DFT results

r2SCAN+rVV10 predicts that Cu4 Ge3 Li7 Mg1 Si1 (space group R3m) has a least plasma energy over polarisations of 5.93 eV, a ratio of the second-greatest to the greatest of the three principal plasma energies of 1, a share of sunlight that a flat surface absorbs of 35 %, a transmittance of daylight through a film 10 nm thick of 83 %, a plasmonic quality −ε1/ε2 at 633 nm of 1.20 and a reflectance at 633 nm of 50 %.
r2SCAN predicts that Cu2 Mg1 S3 (space group Cc) has a least plasma energy over polarisations of 2.37 eV, a ratio of the second-greatest to the greatest of the three principal plasma energies of 0.92, a share of sunlight that a flat surface absorbs of 49 %, a transmittance of daylight through a film 200 nm thick of 5 %, a plasmonic quality −ε1/ε2 at 555 nm of 0.00 and a reflectance at 555 nm of 19 %.
r2SCAN gives Bi3 Li4 (space group Immm) (wavelength: 633, thickness: 10) a least plasma energy over polarisations of 4.23 eV, a ratio of the second-greatest to the greatest of the three principal plasma energies of 0.57, a width of the clear window above the lowest plasmon of 0.00 eV, a reflectance at 633 nm of 54 %, a plasmonic quality −ε1/ε2 at 633 nm of 0.50 and a lightness L* of 78.
r2SCAN predicts that N3 O8 Ti7 (space group C2/m) has a least plasma energy over polarisations of 0.88 eV, a ratio of the second-greatest to the greatest of the three principal plasma energies of 0.60, a share of sunlight that a flat surface absorbs of 65 %, a transmittance of daylight through a film 200 nm thick of 9 %, a plasmonic quality −ε1/ε2 at 555 nm of 0.00 and a reflectance at 555 nm of 13 %.
r2SCAN predicts that C14 La4 Sr3 (space group Immm) has a least plasma energy over polarisations of 3.13 eV, a ratio of the second-greatest to the greatest of the three principal plasma energies of 0.79, a share of sunlight that a flat surface absorbs of 44 %, a transmittance of daylight through a film 10 nm thick of 92 %, a plasmonic quality −ε1/ε2 at 633 nm of 1.51 and a reflectance at 633 nm of 49 %.
r2SCAN gives Mg1 N2 Ta1 (space group P6_3/mmc) a least plasma energy over polarisations of 2.31 eV, a ratio of the second-greatest to the greatest of the three principal plasma energies of 1, a share of sunlight that a flat surface absorbs of 73 %, a transmittance of daylight through a film 200 nm thick of 16 %, a plasmonic quality −ε1/ε2 at 555 nm of 0.00 and a reflectance at 555 nm of 26 %.
r2SCAN predicts that Mg3 N16 Zr12 (space group R-3m) has a least plasma energy over polarisations of 5.03 eV, a ratio of the second-greatest to the greatest of the three principal plasma energies of 1, a share of sunlight that a flat surface absorbs of 44 %, a transmittance of daylight through a film 10 nm thick of 81 %, a plasmonic quality −ε1/ε2 at 633 nm of 0.00 and a reflectance at 633 nm of 10 %.
r2SCAN predicts that Ca1 S3 Y2 (space group P-3m1) has a least plasma energy over polarisations of 1.78 eV, a ratio of the second-greatest to the greatest of the three principal plasma energies of 1, a share of sunlight that a flat surface absorbs of 39 %, a transmittance of daylight through a film 10 nm thick of 74 %, a plasmonic quality −ε1/ε2 at 633 nm of 1.50 and a reflectance at 633 nm of 72 %.
r2SCAN+rVV10 predicts that Bi1 S8 Sb4 (space group F-43m) has a least plasma energy over polarisations of 1.08 eV, a ratio of the second-greatest to the greatest of the three principal plasma energies of 1, a share of sunlight that a flat surface absorbs of 67 %, a transmittance of daylight through a film 200 nm thick of 1 %, a plasmonic quality −ε1/ε2 at 555 nm of 0.00 and a reflectance at 555 nm of 40 %.
r2SCAN gives Ge3 La2 Se5 Te5 (space group Pmn2_1) (wavelength: 633, thickness: 10) a least plasma energy over polarisations of 0.03 eV, a ratio of the second-greatest to the greatest of the three principal plasma energies of 0.90, a reflectance at 633 nm of 34 %, a plasmonic quality −ε1/ε2 at 633 nm of 0.00, a lightness L* of 66 and a redness a* of 0.00.
r2SCAN+rVV10 gives Al1 Se6 Si2 (space group I-42d) (wavelength: 555, thickness: 200) a least plasma energy over polarisations of 1.02 eV, a ratio of the second-greatest to the greatest of the three principal plasma energies of 1, a reflectance at 555 nm of 17 %, a plasmonic quality −ε1/ε2 at 555 nm of 0.00, a lightness L* of 48 and a redness a* of 0.00.
r2SCAN predicts that S6 Sc3 Y2 (space group C2/m) has a least plasma energy over polarisations of 3.90 eV, a ratio of the second-greatest to the greatest of the three principal plasma energies of 0.90, a share of sunlight that a flat surface absorbs of 53 %, a transmittance of daylight through a film 200 nm thick of 8 %, a plasmonic quality −ε1/ε2 at 555 nm of 0.00 and a reflectance at 555 nm of 8 %.
r2SCAN+rVV10 gives Cu1 Mg2 Se6 (space group P2_1/c) a least plasma energy over polarisations of 1.81 eV, a ratio of the second-greatest to the greatest of the three principal plasma energies of 0.72, a share of sunlight that a flat surface absorbs of 73 %, a transmittance of daylight through a film 200 nm thick of 1 %, a plasmonic quality −ε1/ε2 at 555 nm of 0.00 and a reflectance at 555 nm of 26 %.
r2SCAN+rVV10 gives In7 S7 Se2 (space group C2/m) a least plasma energy over polarisations of 2.15 eV, a ratio of the second-greatest to the greatest of the three principal plasma energies of 0.67, a share of sunlight that a flat surface absorbs of 62 %, a transmittance of daylight through a film 200 nm thick of 9 %, a plasmonic quality −ε1/ε2 at 555 nm of 0.00 and a reflectance at 555 nm of 18 %.
r2SCAN predicts that Li1 Mo1 O3 (space group R3c) has a least plasma energy over polarisations of 4.39 eV, a ratio of the second-greatest to the greatest of the three principal plasma energies of 0.88, a share of sunlight that a flat surface absorbs of 49 %, a transmittance of daylight through a film 10 nm thick of 93 %, a plasmonic quality −ε1/ε2 at 633 nm of 0.70 and a reflectance at 633 nm of 34 %.
r2SCAN+rVV10 predicts that S3 Sn2 (space group R-3m) has a least plasma energy over polarisations of 1.72 eV, a ratio of the second-greatest to the greatest of the three principal plasma energies of 1, a share of sunlight that a flat surface absorbs of 61 %, a transmittance of daylight through a film 10 nm thick of 60 %, a plasmonic quality −ε1/ε2 at 633 nm of 0.00 and a reflectance at 633 nm of 25 %.
r2SCAN gives Mg1 Na1 Rb1 Sb1 (space group P4/nmm) a least plasma energy over polarisations of 0.39 eV, a ratio of the second-greatest to the greatest of the three principal plasma energies of 1, a share of sunlight that a flat surface absorbs of 68 %, a transmittance of daylight through a film 200 nm thick of 0.00 %, a plasmonic quality −ε1/ε2 at 555 nm of 0.00 and a reflectance at 555 nm of 31 %.
r2SCAN+rVV10 gives Hf1 In6 S8 (space group Fm-3m) a least plasma energy over polarisations of 3.94 eV, a ratio of the second-greatest to the greatest of the three principal plasma energies of 1, a share of sunlight that a flat surface absorbs of 52 %, a transmittance of daylight through a film 10 nm thick of 52 %, a plasmonic quality −ε1/ε2 at 633 nm of 0.00 and a reflectance at 633 nm of 31 %.
r2SCAN gives K2Li2Ba4Ag4Po3Te9 (space group Pmm2) (wavelength: 633, thickness: 10) a least plasma energy over polarisations of 0.03 eV, a ratio of the second-greatest to the greatest of the three principal plasma energies of 0.99, a width of the clear window above the lowest plasmon of 0.19 eV, a reflectance at 633 nm of 48 %, a plasmonic quality −ε1/ε2 at 633 nm of 0.00 and a lightness L* of 50.
r2SCAN gives H6 In5 O12 Sn1 (space group P1) a least plasma energy over polarisations of 2.29 eV, a ratio of the second-greatest to the greatest of the three principal plasma energies of 0.88, a share of sunlight that a flat surface absorbs of 69 %, a transmittance of daylight through a film 10 nm thick of 98 %, a plasmonic quality −ε1/ε2 at 633 nm of 0.00 and a reflectance at 633 nm of 1 %.
r2SCAN gives O4 Sr3 Y1 (space group Pm-3m) a least plasma energy over polarisations of 3.79 eV, a ratio of the second-greatest to the greatest of the three principal plasma energies of 1, a share of sunlight that a flat surface absorbs of 55 %, a transmittance of daylight through a film 200 nm thick of 23 %, a plasmonic quality −ε1/ε2 at 555 nm of 0.00 and a reflectance at 555 nm of 9 %.
r2SCAN+rVV10 predicts that N2 Na2 Ta1 (space group R-3m) has a least plasma energy over polarisations of 1.04 eV, a ratio of the second-greatest to the greatest of the three principal plasma energies of 1, a share of sunlight that a flat surface absorbs of 67 %, a transmittance of daylight through a film 10 nm thick of 72 %, a plasmonic quality −ε1/ε2 at 1064 nm of 0.71 and a reflectance at 1064 nm of 54 %.
r2SCAN predicts that Ca1 Hf2 N3 (space group Pnma) has a least plasma energy over polarisations of 4.04 eV, a ratio of the second-greatest to the greatest of the three principal plasma energies of 0.75, a share of sunlight that a flat surface absorbs of 49 %, a transmittance of daylight through a film 200 nm thick of 7 %, a plasmonic quality −ε1/ε2 at 555 nm of 0.00 and a reflectance at 555 nm of 10 %.
r2SCAN gives La4 N1 O3 (space group Pm-3m) a least plasma energy over polarisations of 5.57 eV, a ratio of the second-greatest to the greatest of the three principal plasma energies of 1, a share of sunlight that a flat surface absorbs of 31 %, a transmittance of daylight through a film 10 nm thick of 82 %, a plasmonic quality −ε1/ε2 at 633 nm of 2.44 and a reflectance at 633 nm of 73 %.